Calculated properties

When tetragonal Ag2 Ba1 Na2 Se3 [P$\bar{4}$m2] is calculated with DFT (r2SCAN), the electronic permittivity is 6.41.
When Li2MgSiS4 [Pnma] is calculated with DFT (r2SCAN), the density is 2.03 g/cm³ and the cohesive energy is 3.98 eV/atom.
We ran DFT (r2SCAN) on AcTaO4 [C2/c] and found that its density is 8.65 g/cm³, its energy above competing phases is 26 meV/atom and its cohesive energy is 7.31 eV/atom.
When cubic Ag1 Li1 Na1 Sn1 [F$\bar{4}$3m] is calculated with DFT (PBEsol), the logarithmic mean energy of the phonons that couple is 12.1 meV and the product of λ and the phonons' mean square energy is 113 meV².
When monoclinic As1 Co2 S3 [P2$_1$] is calculated with DFT (PBEsol) (remark: the magnetic order is undecided), the net magnetic moment is 0.1 μB per atom.
When rhombohedral La1 N2 Zr1 [R$\bar{3}$m] is calculated with DFT (r2SCAN), the phonon-limited resistivity at 300 K along the best direction in r2SCAN is 20.12 μΩ cm, the ratio of the highest to the lowest resistivity by direction in r2SCAN is 1.14, the phonon-limited resistivity at 77 K by Ziman's formula in r2SCAN is 2.02 μΩ cm, the rise of the phonon-limited resistivity with temperature at 300 K is 0.43 % per K, the Drude lifetime of the electrons at 300 K in r2SCAN is 8.0 fs and the plasma energy in r2SCAN is 5.40 eV.
When monoclinic Al1 Li1 O6 Te2 [P2$_1$/c] is calculated with hybrid DFT (HSE06), the theoretical band gap is 4.4 eV.
We ran a learned potential on cubic F3 P1 Zn3 [Pm$\bar{3}$m] and found that its height above the crystal of the lowest other structure that a search finds, as a learned potential alone relaxes both is -159 meV per atom.